Relaxed structures from a DFT study of the reaction N-H* + SiH2(NMe2)2 → N-SiH2(NMe2)* + HNMe2 (first ligand exchange) on β-Si3N4(0001) with 6.0 NH2 and 6.0 NH per nm²

They can include metastable forms, forms that only their symmetry keeps from distorting, and reference structures, such as a clean host or a free molecule. Many lattices were held, and may come from another functional. Learned potentials proposed many of the starting structures, and made any amorphous part.

A slab (4 C, 59 H, 71 N and 46 Si atoms), relaxed in r2SCAN+rVV10 with the first 60 atoms held:
180
Lattice="13.1581 0 0 -6.5791 11.3953 0 0 0 27.5" pbc="T T F"
H 10.907 0.976 6
H 6.859 1.361 6
H 1.971 1.461 6
H 4.328 4.775 6
H 0.28 5.159 6
H 8.55 5.26 6
H -2.251 8.573 6
H 6.859 8.958 6
H 1.971 9.058 6
H 4.546 1.866 6.36
H -0.657 2.727 6.36
H 9.268 3.005 6.359
H -2.033 5.664 6.36
H 5.922 6.525 6.36
H 2.69 6.803 6.359
H 4.546 9.463 6.36
H -0.657 10.323 6.36
H -3.89 10.602 6.359
N 8.772 0 7.197
Si 10.487 0.212 7.197
Si 7.731 1.378 7.197
Si 1.52 2.207 7.197
N -0.203 2.392 7.197
N 4.609 2.426 7.197
N 8.752 2.779 7.197
N 2.193 3.798 7.197
Si 3.908 4.011 7.197
Si 1.152 5.177 7.197
Si 8.099 6.006 7.197
N -1.97 6.225 7.197
N 6.376 6.19 7.197
N 2.173 6.577 7.197
N -4.386 7.597 7.197
Si -2.672 7.809 7.197
Si 7.731 8.975 7.197
Si 1.52 9.804 7.197
N -0.203 9.989 7.197
N 4.609 10.023 7.197
N -4.406 10.375 7.197
N 4.386 0 8.649
N 10.985 1.02 8.649
N 1.97 1.372 8.649
N 6.782 1.406 8.649
Si 5.059 1.591 8.649
Si -1.152 2.42 8.649
Si 9.251 3.586 8.649
N -2.193 3.798 8.649
N 4.406 4.818 8.649
N 0.203 5.205 8.649
N 8.549 5.171 8.649
Si -1.52 5.39 8.649
Si 5.427 6.218 8.649
Si 2.672 7.384 8.649
N 4.386 7.597 8.649
N -2.173 8.617 8.649
N 1.97 8.969 8.649
N 6.782 9.003 8.649
Si 5.059 9.188 8.649
Si -1.152 10.017 8.649
Si -3.908 11.183 8.649
N 8.773 0 10.133
Si 10.494 0.2 10.102
Si 7.738 1.39 10.102
Si 1.505 2.208 10.101
N -0.219 2.392 10.094
N 4.617 2.413 10.095
N 8.759 2.792 10.095
N 2.193 3.798 10.133
Si 3.914 3.998 10.102
Si 1.159 5.189 10.101
Si 8.085 6.007 10.102
N -1.963 6.211 10.094
N 6.36 6.19 10.095
N 2.181 6.59 10.094
N -4.386 7.597 10.133
Si -2.665 7.797 10.101
Si 7.738 8.988 10.103
Si 1.506 9.805 10.101
N -0.218 9.99 10.092
N 4.618 10.01 10.095
N -4.399 10.39 10.094
N 4.386 0.001 11.646
N 10.992 1.001 11.557
N 1.951 1.375 11.555
N 6.796 1.422 11.557
Si 5.076 1.587 11.556
Si -1.164 2.409 11.555
Si 9.245 3.601 11.557
N 10.964 3.798 11.647
N 4.413 4.801 11.556
N 0.214 5.219 11.554
N 8.53 5.174 11.557
Si -1.506 5.385 11.555
Si 5.416 6.207 11.556
Si 2.668 7.4 11.555
N 4.386 7.597 11.647
N -2.165 8.599 11.552
N 1.954 8.973 11.555
N 6.795 9.019 11.558
Si 5.075 9.184 11.557
Si -1.163 10.006 11.552
Si -3.911 11.198 11.555
N -0.158 2.425 12.936
N 4.561 2.45 12.938
N 8.755 2.725 12.941
N -2.023 6.248 12.937
N 6.421 6.223 12.938
N 2.177 6.522 12.936
N -0.151 10.03 12.928
N 4.561 10.047 12.94
N -4.399 10.322 12.939
Si 10.479 0.227 13.02
Si 7.724 1.363 13.021
Si 1.535 2.212 13.014
Si 3.898 4.024 13.018
Si 1.146 5.161 13.014
Si 8.115 6.01 13.018
Si -2.681 7.826 13.016
Si 7.726 8.962 13.021
Si 1.54 9.808 13.017
N 8.775 0.002 13.184
N 2.194 3.799 13.179
N -4.385 7.598 13.184
H 4.135 1.818 13.617
H 9.518 2.672 13.617
H -0.494 3.11 13.615
H -2.454 5.614 13.612
H 2.937 6.472 13.617
H 6.084 6.907 13.618
H 4.138 9.415 13.621
H -3.629 10.256 13.608
H -0.488 10.713 13.608
N 10.921 1.131 14.425
N 6.718 1.29 14.426
N 2.095 1.376 14.42
N 4.339 4.927 14.424
N 0.139 5.092 14.417
N 8.669 5.173 14.429
N -2.215 8.742 14.396
N 6.726 8.896 14.43
N 2.089 8.97 14.426
H 1.791 0.417 14.53
H 11.902 1.343 14.549
H 8.363 4.215 14.538
H -0.54 5.834 14.526
H 1.777 8.014 14.536
H -1.226 8.949 14.467
H 6.044 2.032 14.556
H 5.32 5.14 14.551
H 6.05 9.638 14.553
H 10.499 0.801 15.283
H 7.202 1.068 15.286
H 1.994 1.899 15.28
H 3.914 4.602 15.282
H 0.633 4.91 15.281
H 8.549 5.697 15.287
H -2.572 8.423 15.292
H 7.232 8.708 15.287
H 1.978 9.492 15.286
H -2.508 10.706 15.961
H -2.326 6.198 16.137
H -0.768 6.855 16.663
H 4.067 0.892 16.758
C -2.85 11.245 16.848
H -3.952 11.252 16.83
H 8.75 7.405 16.858
C -1.792 6.645 16.988
H -0.284 9.167 17.182
N -2.435 7.873 17.416
C -3.834 7.706 17.749
H -1.751 5.888 17.787
H -4.25 8.649 18.111
Si -1.489 9.165 18.059
N -2.349 10.635 18.066
H -3.997 6.935 18.519
H 4.25 0.984 19.252
C -2.728 11.355 19.262
H 2.757 0.035 19.355
H -1.061 8.974 19.476
H -2.344 10.853 20.152

A slab (2 C, 52 H, 70 N and 46 Si atoms), relaxed in r2SCAN+rVV10 with the first 60 atoms held:
170
Lattice="13.1581 0 0 -6.5791 11.3953 0 0 0 27.5" pbc="T T F"
H 10.907 0.976 6
H 6.859 1.361 6
H 1.971 1.461 6
H 4.328 4.775 6
H 0.28 5.159 6
H 8.55 5.26 6
H -2.251 8.573 6
H 6.859 8.958 6
H 1.971 9.058 6
H 4.546 1.866 6.36
H -0.657 2.727 6.36
H 9.269 3.005 6.359
H -2.033 5.664 6.36
H 5.922 6.525 6.36
H 2.689 6.803 6.359
H 4.546 9.463 6.36
H -0.657 10.323 6.36
H -3.89 10.602 6.359
N 8.772 0 7.197
Si 10.487 0.212 7.197
Si 7.731 1.379 7.197
Si 1.52 2.207 7.197
N -0.203 2.392 7.197
N 4.609 2.426 7.197
N 8.752 2.779 7.197
N 2.193 3.798 7.197
Si 3.908 4.011 7.197
Si 1.152 5.177 7.197
Si 8.099 6.006 7.197
N -1.97 6.225 7.197
N 6.376 6.191 7.197
N 2.173 6.577 7.197
N -4.386 7.597 7.197
Si -2.672 7.809 7.197
Si 7.731 8.975 7.197
Si 1.52 9.804 7.197
N -0.203 9.989 7.197
N 4.609 10.023 7.197
N -4.406 10.375 7.197
N 4.386 0 8.649
N 10.985 1.02 8.649
N 1.97 1.372 8.649
N 6.783 1.406 8.649
Si 5.059 1.591 8.649
Si -1.152 2.42 8.649
Si 9.251 3.586 8.649
N -2.193 3.799 8.649
N 4.406 4.818 8.649
N 0.203 5.205 8.649
N 8.549 5.171 8.649
Si -1.52 5.389 8.649
Si 5.427 6.218 8.649
Si 2.672 7.384 8.649
N 4.386 7.597 8.649
N -2.173 8.617 8.649
N 1.97 8.969 8.649
N 6.782 9.003 8.649
Si 5.059 9.188 8.649
Si -1.152 10.017 8.649
Si -3.908 11.183 8.649
Si 10.493 0.2 10.103
Si 7.739 1.39 10.101
Si 1.505 2.207 10.102
N -0.22 2.39 10.096
N 4.616 2.414 10.093
N 8.762 2.791 10.094
N 2.192 3.798 10.13
Si 3.913 3.998 10.1
Si 1.159 5.188 10.101
Si 8.087 6.006 10.101
N -1.961 6.212 10.094
N 6.361 6.19 10.093
N 2.182 6.589 10.093
N -4.385 7.597 10.131
Si -2.664 7.798 10.102
Si 7.739 8.988 10.1
Si 1.505 9.803 10.102
N -0.219 9.988 10.093
N 4.617 10.009 10.095
N -4.4 10.39 10.094
N 2.193 11.393 10.132
N 4.384 0.003 11.64
N 10.989 0.999 11.559
N 1.948 1.376 11.556
N 6.795 1.425 11.553
Si 5.076 1.588 11.553
Si -1.164 2.405 11.559
Si 9.248 3.601 11.556
N -2.191 3.798 11.646
N 4.412 4.801 11.554
N 0.217 5.223 11.557
N 8.533 5.174 11.554
Si -1.504 5.385 11.556
Si 5.419 6.205 11.555
Si 2.671 7.397 11.552
N 4.388 7.595 11.648
N -2.166 8.6 11.555
N 1.946 8.966 11.56
N 6.795 9.018 11.555
Si 5.075 9.183 11.555
Si -1.166 10.009 11.552
Si -3.913 11.201 11.554
N -0.16 2.417 12.942
N 4.561 2.451 12.934
N 8.757 2.724 12.936
N 6.426 6.22 12.935
N -2.016 6.25 12.937
N 2.196 6.511 12.941
N -0.165 10.034 12.933
N 4.55 10.046 12.935
N -4.4 10.322 12.936
Si 10.47 0.229 13.024
Si 7.72 1.369 13.019
Si 1.535 2.207 13.02
Si 3.897 4.02 13.013
Si 1.144 5.157 13.019
Si 8.121 6.006 13.018
Si -2.677 7.824 13.019
Si 7.731 8.959 13.012
Si 1.527 9.815 13.014
N 8.763 0.001 13.177
N 2.193 3.797 13.179
N -4.382 7.596 13.179
H 4.148 1.816 13.619
H 9.509 2.674 13.625
H -0.503 3.088 13.631
H -2.435 5.617 13.62
H 2.988 6.398 13.58
H 6.089 6.903 13.615
H 4.165 9.414 13.635
H -3.639 10.271 13.616
H -0.501 10.723 13.608
H 1.866 7.93 14.278
N 10.893 1.111 14.445
N 6.715 1.307 14.417
N 2.104 1.377 14.424
N 4.338 4.933 14.416
N 0.144 5.1 14.425
N 8.682 5.174 14.423
N -2.237 8.729 14.423
N 1.986 8.934 14.434
N 6.722 8.899 14.416
H 5.321 5.138 14.54
H -0.524 5.85 14.546
H -1.26 8.961 14.543
H 6.082 9.673 14.538
H 1.798 0.423 14.558
H 11.873 1.317 14.586
H 6.058 2.059 14.57
H 8.381 4.219 14.559
H 10.473 0.685 15.268
H 7.174 1.016 15.269
H 2.041 1.912 15.281
H 3.917 4.604 15.275
H 0.647 4.917 15.284
H 8.629 5.708 15.281
H -2.647 8.398 15.286
H 7.223 8.703 15.274
H 4.438 8.896 15.995
Si 1.732 9.449 16.042
H 0.578 10.374 16.21
N 3.071 10.338 16.677
H 5.179 10.364 16.657
H 1.46 8.213 16.837
C 4.347 9.654 16.778
H 8.5 0.429 17.612
H 10.252 0.69 17.68
C 2.884 11.321 17.728
H 4.476 9.155 17.753
H 2.919 10.878 18.737

A slab (2 C, 52 H, 70 N and 46 Si atoms), relaxed in r2SCAN+rVV10 with the first 60 atoms held:
170
Lattice="13.1581 0 0 -6.5791 11.3953 0 0 0 27.5" pbc="T T F"
H 10.907 0.976 6
H 6.859 1.361 6
H 1.971 1.461 6
H 4.328 4.775 6
H 0.28 5.159 6
H 8.55 5.26 6
H -2.251 8.573 6
H 6.859 8.958 6
H 1.971 9.058 6
H 4.546 1.866 6.36
H -0.657 2.727 6.36
H 9.269 3.005 6.359
H -2.033 5.664 6.36
H 5.922 6.525 6.36
H 2.689 6.803 6.359
H 4.546 9.463 6.36
H -0.657 10.323 6.36
H -3.89 10.602 6.359
N 8.772 0 7.197
Si 10.487 0.212 7.197
Si 7.731 1.379 7.197
Si 1.52 2.207 7.197
N -0.203 2.392 7.197
N 4.609 2.426 7.197
N 8.752 2.779 7.197
N 2.193 3.798 7.197
Si 3.908 4.011 7.197
Si 1.152 5.177 7.197
Si 8.099 6.006 7.197
N -1.97 6.225 7.197
N 6.376 6.191 7.197
N 2.173 6.577 7.197
N -4.386 7.597 7.197
Si -2.672 7.809 7.197
Si 7.731 8.975 7.197
Si 1.52 9.804 7.197
N -0.203 9.989 7.197
N 4.609 10.023 7.197
N -4.406 10.375 7.197
N 4.386 0 8.649
N 10.985 1.02 8.649
N 1.97 1.372 8.649
N 6.783 1.406 8.649
Si 5.059 1.591 8.649
Si -1.152 2.42 8.649
Si 9.251 3.586 8.649
N -2.193 3.799 8.649
N 4.406 4.818 8.649
N 0.203 5.205 8.649
N 8.549 5.171 8.649
Si -1.52 5.389 8.649
Si 5.427 6.218 8.649
Si 2.672 7.384 8.649
N 4.386 7.597 8.649
N -2.173 8.617 8.649
N 1.97 8.969 8.649
N 6.782 9.003 8.649
Si 5.059 9.188 8.649
Si -1.152 10.017 8.649
Si -3.908 11.183 8.649
Si 10.493 0.2 10.102
Si 7.739 1.39 10.101
Si 1.505 2.208 10.101
N -0.219 2.392 10.094
N 4.619 2.414 10.094
N 8.76 2.792 10.094
N 2.193 3.799 10.13
Si 3.914 3.998 10.1
Si 1.159 5.189 10.101
Si 8.086 6.006 10.102
N -1.962 6.211 10.094
N 6.36 6.19 10.095
N 2.182 6.591 10.095
N -4.385 7.596 10.131
Si -2.665 7.797 10.101
Si 7.739 8.986 10.101
Si 1.506 9.804 10.102
N -0.218 9.988 10.091
N 4.617 10.008 10.097
N -4.4 10.389 10.093
N 2.193 11.394 10.131
Si -1.166 10.009 11.548
N 4.385 0.002 11.637
N 10.99 1.001 11.555
N 1.95 1.376 11.554
N 6.797 1.421 11.555
Si 5.079 1.586 11.554
Si -1.164 2.407 11.556
Si 9.245 3.6 11.557
N -2.194 3.797 11.647
N 4.413 4.8 11.556
N 0.215 5.219 11.555
N 8.531 5.175 11.556
Si -1.505 5.384 11.555
Si 5.419 6.205 11.557
Si 2.669 7.401 11.556
N -2.166 8.6 11.553
N 1.95 8.972 11.56
N 6.797 9.015 11.556
Si 5.078 9.183 11.558
Si -3.911 11.201 11.551
N 4.388 7.595 11.653
N -0.159 2.418 12.937
N 4.564 2.446 12.937
N 8.753 2.725 12.938
N 6.424 6.22 12.94
N -2.016 6.251 12.936
N 2.182 6.515 12.939
N -0.161 10.031 12.923
N 4.573 10.054 12.939
N -4.398 10.325 12.934
Si 10.481 0.229 13.021
Si 7.724 1.362 13.021
Si 1.535 2.205 13.018
Si 3.898 4.016 13.013
Si 1.143 5.154 13.017
Si 8.121 6.01 13.018
Si -2.676 7.826 13.018
Si 7.73 8.966 13.016
Si 1.529 9.817 13.018
N 8.777 -0.001 13.176
N 2.194 3.794 13.179
N -4.382 7.6 13.18
H 4.145 1.812 13.619
H 9.511 2.677 13.621
H -0.502 3.091 13.624
H -2.438 5.619 13.618
H 2.961 6.428 13.595
H 6.09 6.906 13.618
H -3.638 10.278 13.615
H -0.505 10.698 13.615
H 4.271 9.434 13.687
H 1.692 7.957 14.347
N 10.911 1.131 14.428
N 6.727 1.282 14.426
N 2.098 1.374 14.424
N 4.34 4.92 14.421
N 0.145 5.093 14.424
N 8.683 5.177 14.424
N -2.229 8.727 14.422
N 1.937 8.943 14.448
N 6.749 8.893 14.435
H 1.791 0.418 14.55
H 5.325 5.122 14.54
H 11.891 1.324 14.579
H 6.06 2.026 14.578
H 8.376 4.223 14.558
H -0.529 5.837 14.551
H -1.246 8.932 14.552
H 6.076 9.624 14.626
H 10.458 0.808 15.274
H 7.211 1.024 15.276
H 2.024 1.903 15.283
H 3.931 4.569 15.278
H 0.639 4.891 15.283
H 8.629 5.711 15.281
H -2.651 8.402 15.282
H 7.267 8.647 15.268
H 3.921 7.223 15.619
Si 2.318 9.472 16.02
H 2.135 10.937 16.184
H 5.441 7.657 16.382
N 3.976 9.169 16.422
C 4.354 7.764 16.465
H 1.422 8.76 16.983
H 5.719 9.908 17.328
H 4.031 7.27 17.399
H 4.322 10.994 17.399
C 4.629 9.946 17.458
H 4.407 9.585 18.476

A slab (2 C, 52 H, 70 N and 46 Si atoms), relaxed in r2SCAN+rVV10 with the first 60 atoms held:
170
Lattice="13.1581 0 0 -6.5791 11.3953 0 0 0 27.5" pbc="T T F"
H 10.907 0.976 6
H 6.859 1.361 6
H 1.971 1.461 6
H 4.328 4.775 6
H 0.28 5.159 6
H 8.55 5.26 6
H -2.251 8.573 6
H 6.859 8.958 6
H 1.971 9.058 6
H 4.546 1.866 6.36
H -0.657 2.727 6.36
H 9.269 3.005 6.359
H -2.033 5.664 6.36
H 5.922 6.525 6.36
H 2.689 6.803 6.359
H 4.546 9.463 6.36
H -0.657 10.323 6.36
H -3.89 10.602 6.359
N 8.772 0 7.197
Si 10.487 0.212 7.197
Si 7.731 1.379 7.197
Si 1.52 2.207 7.197
N -0.203 2.392 7.197
N 4.609 2.426 7.197
N 8.752 2.779 7.197
N 2.193 3.798 7.197
Si 3.908 4.011 7.197
Si 1.152 5.177 7.197
Si 8.099 6.006 7.197
N -1.97 6.225 7.197
N 6.376 6.191 7.197
N 2.173 6.577 7.197
N -4.386 7.597 7.197
Si -2.672 7.809 7.197
Si 7.731 8.975 7.197
Si 1.52 9.804 7.197
N -0.203 9.989 7.197
N 4.609 10.023 7.197
N -4.406 10.375 7.197
N 4.386 0 8.649
N 10.985 1.02 8.649
N 1.97 1.372 8.649
N 6.783 1.406 8.649
Si 5.059 1.591 8.649
Si -1.152 2.42 8.649
Si 9.251 3.586 8.649
N -2.193 3.799 8.649
N 4.406 4.818 8.649
N 0.203 5.205 8.649
N 8.549 5.171 8.649
Si -1.52 5.389 8.649
Si 5.427 6.218 8.649
Si 2.672 7.384 8.649
N 4.386 7.597 8.649
N -2.173 8.617 8.649
N 1.97 8.969 8.649
N 6.782 9.003 8.649
Si 5.059 9.188 8.649
Si -1.152 10.017 8.649
Si -3.908 11.183 8.649
Si 10.493 0.2 10.102
Si 7.739 1.39 10.102
Si 1.505 2.208 10.101
N -0.219 2.392 10.095
N 4.617 2.414 10.094
N 8.761 2.791 10.094
N 2.193 3.799 10.131
Si 3.914 3.998 10.101
Si 1.159 5.188 10.101
Si 8.086 6.006 10.101
N -1.961 6.212 10.094
N 6.361 6.19 10.094
N 2.182 6.59 10.093
N -4.386 7.597 10.13
Si -2.664 7.797 10.102
Si 7.739 8.987 10.101
Si 1.505 9.803 10.101
N -0.219 9.989 10.092
N 4.617 10.009 10.095
N -4.4 10.39 10.093
N 2.193 11.394 10.13
N 4.383 0.004 11.64
N 10.993 0.999 11.557
N 1.95 1.377 11.556
N 6.795 1.424 11.555
Si 5.077 1.588 11.555
Si -1.163 2.407 11.557
Si 9.246 3.602 11.556
N -2.192 3.798 11.647
N 4.413 4.8 11.555
N 0.217 5.222 11.556
N 8.533 5.175 11.555
Si -1.505 5.385 11.556
Si 5.42 6.205 11.555
Si 2.671 7.399 11.552
N 4.389 7.596 11.648
N -2.167 8.601 11.554
N 1.947 8.969 11.558
N 6.796 9.018 11.556
Si 5.077 9.184 11.556
Si -1.167 10.01 11.551
Si -3.914 11.201 11.554
N -0.158 2.42 12.939
N 4.567 2.45 12.941
N 8.752 2.727 12.938
N 6.426 6.22 12.937
N -2.014 6.252 12.937
N 2.194 6.511 12.939
N -0.164 10.034 12.928
N 4.557 10.046 12.938
N -4.402 10.325 12.937
Si 10.475 0.228 13.021
Si 7.722 1.366 13.02
Si 1.536 2.207 13.019
Si 3.9 4.02 13.015
Si 1.145 5.156 13.017
Si 8.121 6.008 13.018
Si -2.676 7.826 13.02
Si 7.73 8.961 13.016
Si 1.527 9.819 13.014
N 8.771 0.003 13.171
N 2.195 3.796 13.178
N -4.382 7.598 13.179
H 4.147 1.816 13.622
H 9.509 2.68 13.622
H -0.5 3.095 13.625
H -2.434 5.62 13.62
H 2.983 6.405 13.583
H 6.09 6.904 13.616
H 4.164 9.411 13.631
H -3.643 10.278 13.618
H -0.507 10.707 13.615
H 1.833 7.934 14.245
N 10.909 1.124 14.429
N 6.732 1.282 14.432
N 2.102 1.38 14.426
N 4.335 4.936 14.418
N 0.146 5.098 14.424
N 8.683 5.178 14.424
N -2.236 8.727 14.425
N 1.988 8.933 14.419
N 6.726 8.891 14.422
H 5.317 5.141 14.547
H 1.792 0.428 14.567
H 11.887 1.335 14.573
H 6.064 2.025 14.587
H 8.375 4.226 14.562
H -0.522 5.846 14.551
H -1.256 8.936 14.568
H 6.072 9.65 14.56
H 10.463 0.804 15.279
H 7.231 1.042 15.279
H 2.046 1.919 15.28
H 3.913 4.603 15.276
H 0.643 4.896 15.282
H 8.63 5.715 15.281
H -2.673 8.413 15.281
H 7.219 8.669 15.277
H 4.571 7.635 16.069
Si 1.895 9.368 16.075
H 2.411 10.754 16.218
H 0.511 9.296 16.625
H 2.505 6.259 16.707
H 4.632 9.309 16.656
C 4.264 8.304 16.889
N 2.824 8.332 17.085
C 2.296 7.036 17.464
H 1.213 7.092 17.604
H 4.766 7.969 17.807
H 2.741 6.704 18.41

A slab (2 C, 52 H, 70 N and 46 Si atoms), relaxed in r2SCAN+rVV10 with the first 60 atoms held:
170
Lattice="13.1581 0 0 -6.5791 11.3953 0 0 0 27.5" pbc="T T F"
H 10.907 0.976 6
H 6.859 1.361 6
H 1.971 1.461 6
H 4.328 4.775 6
H 0.28 5.159 6
H 8.55 5.26 6
H -2.251 8.573 6
H 6.859 8.958 6
H 1.971 9.058 6
H 4.546 1.866 6.36
H -0.657 2.727 6.36
H 9.268 3.005 6.359
H -2.033 5.664 6.36
H 5.922 6.525 6.36
H 2.69 6.803 6.359
H 4.546 9.463 6.36
H -0.657 10.323 6.36
H -3.89 10.602 6.359
N 8.772 0 7.197
Si 10.487 0.212 7.197
Si 7.731 1.378 7.197
Si 1.52 2.207 7.197
N -0.203 2.392 7.197
N 4.609 2.426 7.197
N 8.752 2.779 7.197
N 2.193 3.798 7.197
Si 3.908 4.011 7.197
Si 1.152 5.177 7.197
Si 8.099 6.006 7.197
N -1.97 6.225 7.197
N 6.376 6.19 7.197
N 2.173 6.577 7.197
N -4.386 7.597 7.197
Si -2.672 7.809 7.197
Si 7.731 8.975 7.197
Si 1.52 9.804 7.197
N -0.203 9.989 7.197
N 4.609 10.023 7.197
N -4.406 10.375 7.197
N 4.386 0 8.649
N 10.985 1.02 8.649
N 1.97 1.372 8.649
N 6.782 1.406 8.649
Si 5.059 1.591 8.649
Si -1.152 2.42 8.649
Si 9.251 3.586 8.649
N -2.193 3.798 8.649
N 4.406 4.818 8.649
N 0.203 5.205 8.649
N 8.549 5.171 8.649
Si -1.52 5.39 8.649
Si 5.427 6.218 8.649
Si 2.672 7.384 8.649
N 4.386 7.597 8.649
N -2.173 8.617 8.649
N 1.97 8.969 8.649
N 6.782 9.003 8.649
Si 5.059 9.188 8.649
Si -1.152 10.017 8.649
Si -3.908 11.183 8.649
Si 10.492 0.201 10.1
Si 7.738 1.389 10.102
Si 1.506 2.208 10.102
N -0.219 2.392 10.094
N 4.618 2.413 10.096
N 8.76 2.791 10.094
N 2.192 3.799 10.131
Si 3.914 3.998 10.102
Si 1.158 5.19 10.102
Si 8.085 6.007 10.101
N -1.962 6.211 10.094
N 6.36 6.191 10.094
N 2.181 6.591 10.095
N -4.386 7.597 10.13
Si -2.665 7.797 10.101
Si 7.739 8.987 10.101
Si 1.505 9.803 10.104
N -0.219 9.988 10.094
N 4.617 10.01 10.094
N -4.399 10.39 10.094
N 2.193 11.393 10.132
N 4.384 0.003 11.645
N 10.991 1.003 11.551
N 1.953 1.377 11.555
N 6.798 1.416 11.555
Si 5.08 1.588 11.558
Si -1.163 2.409 11.555
Si 9.243 3.6 11.557
N 10.963 3.798 11.648
N 4.41 4.802 11.555
N 0.215 5.222 11.557
N 8.529 5.174 11.555
Si -1.507 5.385 11.556
Si 5.416 6.206 11.555
Si 2.668 7.401 11.556
N -2.169 8.601 11.554
N 1.946 8.971 11.564
N 6.795 9.015 11.554
Si 5.077 9.185 11.553
Si -1.166 10.008 11.552
Si -3.912 11.2 11.556
N 4.386 7.599 11.65
N -0.153 2.426 12.933
N 4.576 2.456 12.941
N 8.745 2.728 12.939
N -2.023 6.25 12.936
N 6.419 6.218 12.937
N 2.187 6.516 12.942
N -0.163 10.028 12.933
N 4.567 10.058 12.932
N -4.406 10.323 12.937
Si 10.477 0.236 13.016
Si 7.72 1.364 13.026
Si 1.54 2.209 13.018
Si 3.903 4.022 13.018
Si 1.145 5.157 13.017
Si 8.113 6.005 13.018
Si -2.688 7.823 13.013
Si 7.722 8.961 13.018
Si 1.527 9.816 13.023
N 8.776 -0.001 13.179
N 2.197 3.799 13.18
N 8.767 7.596 13.18
H 4.179 1.823 13.636
H 9.502 2.682 13.624
H -0.494 3.104 13.617
H -2.446 5.616 13.616
H 2.973 6.417 13.59
H 6.08 6.898 13.619
H 4.222 9.42 13.644
H -3.648 10.274 13.62
H -0.501 10.717 13.608
H 1.805 7.944 14.343
N 10.915 1.158 14.407
N 6.746 1.26 14.438
N 2.1 1.377 14.425
N 4.333 4.937 14.421
N 0.143 5.096 14.422
N 8.675 5.176 14.426
N -2.239 8.731 14.412
N 6.72 8.894 14.427
H 11.896 1.363 14.538
H -0.53 5.841 14.542
N 1.961 8.946 14.453
H -1.255 8.953 14.499
H 1.788 0.424 14.554
H 8.367 4.223 14.562
H 5.314 5.141 14.562
H 6.09 9.668 14.59
H 6.108 2.002 14.679
H 7.2 0.825 15.234
H 10.486 0.834 15.264
H 2.027 1.911 15.281
H 3.89 4.63 15.277
H 0.641 4.908 15.283
H 8.613 5.713 15.281
H -2.624 8.388 15.282
H 7.217 8.648 15.274
Si 2.432 9.468 16.003
H 3.751 10.155 16.035
H -0.3 9.416 16.321
N 1.362 10.633 16.706
H 2.534 8.222 16.823
H -0.706 11.066 16.803
C -0.008 10.237 16.981
H 9.452 0.519 17.4
H 7.808 1.162 17.549
C 8.418 0.251 17.628
H -0.139 9.9 18.022
H 1.798 11.315 18.678
